Relaxed structures from a DFT study of interstitial Be at the 90° Shockley partial in Si (Fd-3m)

They can include metastable forms and reference structures, such as a clean host or a free molecule. Learned potentials proposed many of the starting structures, and made any amorphous part.

The defect in the dipole's cell (BeSi576, charge +2), relaxed in r2SCAN:
577
Lattice="18.8602 -18.9094 0.0129 21.0645 18.9094 -0.0214 0 0 15.3992" pbc="T T T"
Si 19.645 -16.15 0.02
Si 21.833 -15.35 0.021
Si 15.077 -12.988 0.016
Si 21.739 -12.994 0.016
Si 17.299 -12.199 0.018
Si 23.924 -12.168 0.014
Si 10.552 -9.857 0.019
Si 17.263 -9.835 0.015
Si 23.894 -9.828 0.011
Si 19.488 -9.054 0.014
Si 19.514 -6.695 0.015
Si 26.109 -6.715 0.003
Si 28.331 -5.979 0.022
Si 8.261 -5.882 0.012
Si 15.071 -5.895 0.008
Si 21.741 -5.91 0.012
Si 21.836 -3.552 0.015
Si 28.324 -3.636 0.042
Si 8.186 -3.509 0.001
Si 15.167 -3.529 0.007
Si 3.682 -2.758 0.021
Si 17.441 -2.755 0.008
Si 24.071 -2.77 0.011
Si 17.741 -0.406 0.017
Si 1.086 0.397 0.031
Si 19.981 0.399 0
Si 20.261 2.748 0.01
Si 34.027 2.727 0.012
Si 7.342 2.788 0.003
Si 13.746 2.894 0.018
Si 22.51 3.545 0.011
Si 15.955 3.606 0.01
Si 36.24 3.559 0.004
Si 29.367 5.841 0.025
Si 16.017 5.942 0.011
Si 22.618 5.903 0.008
Si 18.227 6.71 0.005
Si 24.862 6.679 0.012
Si 31.614 6.652 0.002
Si 24.895 9.046 0.006
Si 11.644 9.057 -0.009
Si 18.25 9.056 0.006
Si 13.847 9.824 0.026
Si 20.458 9.847 0
Si 27.129 9.83 0.017
Si 20.425 12.202 -0.004
Si 27.105 12.206 0.003
Si 16.024 12.931 -0.012
Si 22.633 12.993 -0.004
Si 22.539 15.352 -0.007
Si 18.112 16.133 -0.012
Si 30.551 -2.866 0.084
Si 3.351 -0.4 0.083
Si 7.632 0.426 0.074
Si 29.336 3.441 0.055
Si 13.828 12.159 0.056
Si 13.353 0.612 0.266
Si 31.17 -0.582 0.708
Si 11.139 0.615 1.257
Si 33.418 -0.593 1.671
Si 11.72 -3.423 1.808
Si 10.581 2.866 1.762
Si 16.331 -16.14 1.944
Si 18.532 -15.342 1.945
Si 18.426 -12.986 1.941
Si 25.026 -12.962 1.925
Si 13.904 -12.249 1.94
Si 20.634 -12.199 1.939
Si 13.895 -9.857 1.932
Si 20.596 -9.844 1.936
Si 27.186 -9.824 1.91
Si 16.135 -9.061 1.942
Si 29.406 -9.105 1.927
Si 9.433 -9.037 1.946
Si 22.805 -9.048 1.937
Si 29.396 -6.785 1.939
Si 16.165 -6.685 1.944
Si 22.827 -6.699 1.937
Si 9.436 -6.633 1.932
Si 18.412 -5.909 1.941
Si 25.043 -5.922 1.932
Si 11.688 -5.822 1.871
Si 25.125 -3.571 1.937
Si 18.512 -3.545 1.945
Si 33.749 -2.892 1.913
Si 20.763 -2.755 1.938
Si 14.058 -2.7 1.911
Si 21.042 -0.405 1.92
Si 27.605 -0.443 1.926
Si 23.314 0.392 1.884
Si 37.717 0.41 1.917
Si 23.62 2.74 1.923
Si 4.078 2.759 1.936
Si 16.969 2.757 1.939
Si 32.749 3.396 1.933
Si 19.195 3.547 1.937
Si 25.914 3.487 1.924
Si 6.23 3.605 1.907
Si 12.715 3.728 1.923
Si 32.727 5.812 1.923
Si 19.299 5.902 1.931
Si 25.992 5.867 1.923
Si 12.737 6.035 1.932
Si 14.95 6.739 1.936
Si 21.522 6.697 1.932
Si 8.344 6.763 1.864
Si 28.269 9.033 1.94
Si 14.954 9.067 1.945
Si 21.558 9.057 1.928
Si 17.154 9.845 1.93
Si 23.782 9.845 1.928
Si 17.122 12.187 1.928
Si 23.758 12.21 1.925
Si 19.313 12.986 1.922
Si 25.981 13.008 1.928
Si 19.215 15.336 1.914
Si 21.4 16.142 1.916
Si 21.087 18.501 1.928
Si 31.573 -5.975 1.995
Si 4.835 -3.535 1.95
Si 27.34 -2.798 1.976
Si 7.058 -2.706 1.958
Si 14.533 -0.373 2.013
Si 4.481 0.413 2.002
Si 16.751 0.403 1.965
Si 30.403 2.653 2.032
Si 28.252 6.632 1.964
Si 31.553 -3.629 2.088
Si 6.794 -0.34 2.109
Si 29.792 0.352 2.358
Si 11.238 -0.342 3.465
Si 34.271 0.358 3.706
Si 9.471 3.68 3.697
Si 26.088 -9.078 3.842
Si 12.779 -9.028 3.849
Si 12.793 -6.629 3.827
Si 10.66 -2.648 3.756
Si 24.29 -0.411 3.84
Si 36.581 -0.417 3.786
Si 1.106 0.405 3.848
Si 26.503 0.375 3.807
Si 33.996 2.72 3.835
Si 13.688 2.782 3.83
Si 36.222 3.54 3.839
Si 9.452 6.005 3.766
Si 24.877 6.681 3.847
Si 24.913 9.058 3.847
Si 20.416 12.192 3.848
Si 27.148 12.252 3.848
Si 22.623 12.983 3.847
Si 22.521 15.339 3.841
Si 18.106 16.146 3.831
Si 19.651 -16.146 3.871
Si 21.837 -15.343 3.872
Si 15.07 -13.004 3.861
Si 21.736 -12.994 3.864
Si 17.294 -12.211 3.863
Si 23.928 -12.198 3.86
Si 10.55 -9.866 3.865
Si 23.888 -9.856 3.858
Si 17.264 -9.847 3.861
Si 19.489 -9.062 3.861
Si 26.087 -6.751 3.855
Si 19.518 -6.702 3.86
Si 28.301 -6.05 3.859
Si 15.055 -5.869 3.867
Si 21.742 -5.909 3.86
Si 8.324 -5.802 3.866
Si 28.322 -3.745 3.874
Si 21.841 -3.555 3.857
Si 34.81 -3.611 3.877
Si 15.126 -3.492 3.873
Si 8.311 -3.388 3.856
Si 3.657 -2.767 3.865
Si 24.066 -2.764 3.857
Si 17.42 -2.742 3.871
Si 3.337 -0.407 3.872
Si 17.725 -0.394 3.926
Si 13.435 0.425 3.905
Si 19.998 0.397 3.881
Si 20.274 2.748 3.858
Si 26.989 2.699 3.885
Si 7.297 2.891 3.858
Si 22.524 3.54 3.85
Si 15.904 3.554 3.86
Si 29.362 5.823 3.915
Si 15.994 5.906 3.859
Si 22.63 5.904 3.851
Si 31.612 6.639 3.857
Si 18.21 6.687 3.855
Si 11.644 6.769 3.853
Si 18.24 9.037 3.851
Si 11.638 9.089 3.86
Si 13.848 9.833 3.865
Si 20.447 9.836 3.853
Si 27.151 9.859 3.857
Si 13.83 12.164 3.891
Si 16.017 12.957 3.856
Si 30.444 -2.855 4.034
Si 29.327 3.42 3.983
Si 7.705 0.601 4.125
Si 29.904 -0.612 4.561
Si 9.909 0.606 5.126
Si 27.691 -0.62 5.543
Si 10.448 2.85 5.63
Si 11.71 -3.433 5.741
Si 33.42 -0.433 5.725
Si 37.703 0.399 5.71
Si 8.358 6.742 5.716
Si 21.107 18.508 5.744
Si 16.306 -16.152 5.789
Si 18.514 -15.355 5.794
Si 18.416 -12.997 5.792
Si 25.024 -12.948 5.798
Si 13.946 -12.2 5.786
Si 20.625 -12.209 5.79
Si 20.587 -9.854 5.788
Si 13.918 -9.826 5.772
Si 27.194 -9.835 5.761
Si 22.795 -9.065 5.782
Si 29.399 -9.072 5.795
Si 9.431 -9.045 5.791
Si 16.153 -9.046 5.784
Si 29.396 -6.75 5.803
Si 16.18 -6.679 5.781
Si 22.812 -6.719 5.785
Si 9.435 -6.643 5.787
Si 25.022 -5.951 5.779
Si 31.597 -6.002 5.837
Si 18.425 -5.905 5.784
Si 11.682 -5.83 5.765
Si 4.819 -3.553 5.781
Si 25.081 -3.616 5.783
Si 18.53 -3.547 5.783
Si 27.288 -2.901 5.775
Si 20.779 -2.752 5.785
Si 33.706 -2.793 5.784
Si 7.028 -2.709 5.772
Si 14.018 -2.694 5.821
Si 21.065 -0.404 5.799
Si 4.319 0.406 5.824
Si 23.302 0.405 5.786
Si 4.081 2.77 5.784
Si 16.957 2.75 5.787
Si 23.602 2.753 5.786
Si 19.192 3.539 5.781
Si 25.874 3.53 5.787
Si 32.865 3.52 5.79
Si 6.238 3.627 5.802
Si 12.661 3.582 5.756
Si 12.705 5.927 5.763
Si 19.297 5.897 5.779
Si 25.975 5.895 5.784
Si 32.79 5.891 5.777
Si 14.914 6.702 5.779
Si 21.525 6.687 5.777
Si 28.231 6.663 5.811
Si 14.934 9.045 5.788
Si 21.557 9.047 5.775
Si 28.262 9.05 5.788
Si 17.144 9.817 5.773
Si 23.783 9.83 5.774
Si 17.121 12.158 5.768
Si 23.753 12.196 5.769
Si 19.306 12.986 5.768
Si 25.973 12.993 5.771
Si 19.213 15.342 5.762
Si 21.403 16.145 5.764
Si 31.583 -3.68 5.887
Si 6.528 -0.375 5.886
Si 16.596 0.408 5.852
Si 30.644 2.689 5.892
Si 14.271 -0.334 5.951
Si 31.242 0.386 6.181
Si 9.816 -0.374 7.311
Si 10.409 -2.681 7.598
Si 26.774 0.338 7.551
Si 34.526 0.377 7.608
Si 9.467 3.672 7.589
Si 9.443 5.994 7.642
Si 19.644 -16.15 7.719
Si 21.832 -15.349 7.72
Si 15.077 -12.991 7.716
Si 21.74 -12.993 7.715
Si 17.298 -12.199 7.718
Si 23.925 -12.166 7.714
Si 10.552 -9.858 7.718
Si 17.263 -9.835 7.714
Si 23.897 -9.825 7.71
Si 19.489 -9.053 7.713
Si 12.788 -9.048 7.699
Si 26.105 -9.046 7.686
Si 12.815 -6.663 7.677
Si 19.517 -6.692 7.714
Si 26.124 -6.707 7.701
Si 8.26 -5.882 7.711
Si 15.071 -5.894 7.707
Si 21.745 -5.905 7.711
Si 28.336 -5.942 7.722
Si 28.382 -3.597 7.728
Si 34.815 -3.637 7.679
Si 8.185 -3.51 7.7
Si 15.168 -3.528 7.707
Si 21.848 -3.546 7.713
Si 3.679 -2.759 7.72
Si 17.442 -2.754 7.708
Si 24.082 -2.756 7.704
Si 17.746 -0.406 7.721
Si 24.454 -0.415 7.652
Si 36.731 -0.412 7.666
Si 1.083 0.396 7.732
Si 19.989 0.398 7.707
Si 20.263 2.748 7.711
Si 27.028 2.697 7.673
Si 34.026 2.712 7.713
Si 7.342 2.788 7.702
Si 13.747 2.894 7.717
Si 29.333 3.439 7.744
Si 22.512 3.543 7.711
Si 15.955 3.609 7.706
Si 36.234 3.555 7.706
Si 29.367 5.837 7.724
Si 16.015 5.945 7.705
Si 22.619 5.902 7.708
Si 11.647 6.736 7.683
Si 18.227 6.711 7.703
Si 24.864 6.676 7.712
Si 31.613 6.651 7.7
Si 24.895 9.044 7.706
Si 11.644 9.057 7.689
Si 18.249 9.057 7.702
Si 13.849 9.82 7.719
Si 20.456 9.848 7.698
Si 27.129 9.829 7.714
Si 13.831 12.152 7.746
Si 20.423 12.203 7.694
Si 27.104 12.205 7.701
Si 16.023 12.938 7.686
Si 22.632 12.993 7.694
Si 22.535 15.351 7.691
Si 18.109 16.134 7.687
Si 30.59 -2.852 7.841
Si 3.349 -0.4 7.782
Si 7.631 0.426 7.773
Si 13.353 0.612 7.965
Si 31.151 -0.616 8.356
Si 11.139 0.614 8.956
Si 33.347 -0.608 9.363
Si 11.72 -3.422 9.507
Si 10.581 2.865 9.461
Si 16.331 -16.144 9.642
Si 18.531 -15.343 9.645
Si 18.426 -12.987 9.64
Si 25.025 -12.964 9.624
Si 13.904 -12.249 9.639
Si 20.634 -12.199 9.638
Si 13.896 -9.857 9.631
Si 20.597 -9.844 9.635
Si 27.186 -9.827 9.606
Si 16.135 -9.06 9.641
Si 29.404 -9.106 9.625
Si 9.433 -9.035 9.643
Si 22.805 -9.047 9.636
Si 29.4 -6.787 9.628
Si 16.166 -6.684 9.643
Si 22.83 -6.698 9.634
Si 9.436 -6.632 9.631
Si 18.413 -5.907 9.64
Si 25.046 -5.919 9.625
Si 11.689 -5.82 9.57
Si 25.131 -3.568 9.628
Si 4.834 -3.536 9.649
Si 18.515 -3.543 9.643
Si 33.755 -2.898 9.621
Si 20.767 -2.752 9.633
Si 14.058 -2.699 9.611
Si 21.06 -0.403 9.628
Si 27.614 -0.446 9.592
Si 23.34 0.39 9.583
Si 37.711 0.405 9.617
Si 23.623 2.74 9.626
Si 4.078 2.758 9.635
Si 16.968 2.759 9.638
Si 32.749 3.397 9.628
Si 19.195 3.548 9.636
Si 25.915 3.489 9.621
Si 6.229 3.604 9.606
Si 12.714 3.727 9.622
Si 32.727 5.813 9.621
Si 19.298 5.902 9.63
Si 25.992 5.869 9.629
Si 12.737 6.034 9.63
Si 14.951 6.736 9.633
Si 21.522 6.697 9.631
Si 8.343 6.76 9.562
Si 28.269 9.037 9.638
Si 14.956 9.063 9.64
Si 21.556 9.057 9.627
Si 17.154 9.844 9.628
Si 23.781 9.845 9.627
Si 17.121 12.186 9.623
Si 23.757 12.209 9.624
Si 19.312 12.986 9.621
Si 25.98 13.007 9.627
Si 19.214 15.336 9.612
Si 21.399 16.141 9.616
Si 21.083 18.499 9.629
Si 31.593 -6.029 9.709
Si 31.587 -3.706 9.75
Si 27.349 -2.8 9.653
Si 7.057 -2.707 9.657
Si 14.533 -0.372 9.713
Si 4.48 0.412 9.702
Si 16.751 0.405 9.665
Si 30.4 2.67 9.731
Si 28.251 6.638 9.659
Si 6.793 -0.341 9.808
Si 29.801 0.369 9.976
Si 11.236 -0.342 11.164
Si 34.254 0.343 11.375
Si 9.47 3.679 11.396
Si 26.09 -9.078 11.538
Si 12.78 -9.025 11.548
Si 26.089 -6.75 11.548
Si 12.794 -6.626 11.526
Si 28.308 -6.054 11.549
Si 24.067 -2.766 11.546
Si 10.66 -2.648 11.455
Si 24.321 -0.414 11.549
Si 36.571 -0.42 11.489
Si 1.106 0.405 11.547
Si 26.549 0.391 11.484
Si 33.996 2.711 11.527
Si 13.688 2.782 11.529
Si 22.524 3.542 11.55
Si 36.221 3.537 11.536
Si 9.451 6.002 11.464
Si 24.876 6.684 11.548
Si 24.912 9.061 11.548
Si 20.416 12.192 11.547
Si 27.148 12.254 11.548
Si 22.622 12.983 11.547
Si 22.521 15.339 11.54
Si 18.112 16.144 11.537
Si 19.652 -16.146 11.57
Si 21.837 -15.343 11.571
Si 15.069 -13.006 11.559
Si 21.736 -12.994 11.563
Si 17.293 -12.212 11.562
Si 23.929 -12.198 11.558
Si 10.551 -9.86 11.564
Si 23.889 -9.856 11.556
Si 17.263 -9.848 11.56
Si 19.488 -9.062 11.559
Si 19.517 -6.702 11.558
Si 15.056 -5.867 11.566
Si 21.742 -5.909 11.557
Si 8.323 -5.802 11.565
Si 28.324 -3.743 11.557
Si 21.839 -3.554 11.554
Si 34.823 -3.621 11.568
Si 15.127 -3.491 11.572
Si 8.311 -3.387 11.555
Si 3.657 -2.768 11.565
Si 17.421 -2.74 11.569
Si 3.337 -0.408 11.572
Si 17.726 -0.392 11.626
Si 13.433 0.425 11.604
Si 20 0.398 11.579
Si 20.273 2.749 11.559
Si 27 2.719 11.591
Si 7.297 2.889 11.557
Si 15.903 3.555 11.559
Si 29.362 5.847 11.615
Si 15.994 5.907 11.56
Si 22.629 5.905 11.551
Si 31.615 6.647 11.553
Si 18.209 6.687 11.554
Si 11.644 6.766 11.552
Si 18.239 9.037 11.55
Si 11.639 9.084 11.556
Si 13.857 9.807 11.573
Si 20.447 9.836 11.552
Si 27.151 9.862 11.556
Si 13.847 12.129 11.597
Si 16.023 12.947 11.559
Si 30.478 -2.912 11.691
Si 29.325 3.451 11.666
Si 7.705 0.6 11.825
Si 29.968 -0.648 12.18
Si 9.909 0.605 12.825
Si 27.645 -0.683 13.273
Si 10.447 2.849 13.329
Si 11.71 -3.432 13.441
Si 33.449 -0.459 13.417
Si 37.703 0.399 13.403
Si 8.358 6.74 13.415
Si 21.108 18.507 13.444
Si 16.307 -16.152 13.486
Si 18.515 -15.356 13.493
Si 18.415 -12.998 13.491
Si 25.023 -12.949 13.497
Si 13.949 -12.199 13.484
Si 20.624 -12.212 13.49
Si 20.583 -9.858 13.488
Si 13.917 -9.824 13.471
Si 27.192 -9.837 13.459
Si 22.791 -9.072 13.481
Si 29.399 -9.081 13.492
Si 9.432 -9.042 13.491
Si 16.153 -9.046 13.483
Si 29.395 -6.76 13.495
Si 16.18 -6.679 13.48
Si 22.802 -6.728 13.483
Si 9.435 -6.642 13.487
Si 25.013 -5.97 13.474
Si 31.602 -6.03 13.534
Si 18.425 -5.906 13.483
Si 11.682 -5.829 13.465
Si 4.82 -3.553 13.481
Si 25.042 -3.64 13.478
Si 18.528 -3.547 13.482
Si 27.255 -2.967 13.468
Si 20.779 -2.753 13.482
Si 33.713 -2.816 13.481
Si 7.029 -2.709 13.472
Si 14.018 -2.694 13.52
Si 21.066 -0.404 13.497
Si 4.32 0.406 13.523
Si 16.592 0.409 13.549
Si 23.308 0.406 13.481
Si 4.082 2.77 13.484
Si 16.956 2.751 13.487
Si 23.601 2.755 13.486
Si 19.19 3.54 13.48
Si 25.872 3.533 13.489
Si 32.876 3.529 13.482
Si 6.239 3.626 13.501
Si 12.66 3.581 13.456
Si 12.705 5.926 13.463
Si 19.296 5.899 13.479
Si 25.975 5.9 13.485
Si 32.789 5.9 13.475
Si 14.916 6.695 13.486
Si 21.523 6.688 13.476
Si 28.23 6.671 13.513
Si 14.938 9.036 13.499
Si 21.557 9.048 13.475
Si 28.26 9.056 13.489
Si 17.146 9.813 13.476
Si 23.782 9.833 13.474
Si 17.125 12.154 13.47
Si 23.753 12.198 13.469
Si 19.309 12.984 13.471
Si 25.973 12.993 13.471
Si 19.219 15.341 13.463
Si 21.407 16.145 13.466
Si 31.591 -3.709 13.558
Si 6.529 -0.375 13.585
Si 14.268 -0.333 13.649
Si 30.634 2.737 13.576
Si 31.292 0.452 13.849
Be 29.589 -0.941 14.47
Si 9.816 -0.374 15.011
Si 10.409 -2.681 15.298
Si 26.751 0.339 15.3
Si 34.538 0.396 15.289
Si 9.467 3.672 15.289
Si 9.443 5.995 15.342
Si 26.103 -9.053 15.386
Si 12.788 -9.048 15.399
Si 12.815 -6.663 15.376
Si 34.819 -3.644 15.381
Si 24.426 -0.431 15.355
Si 36.742 -0.412 15.365
Si 27.032 2.701 15.37
Si 11.647 6.735 15.383
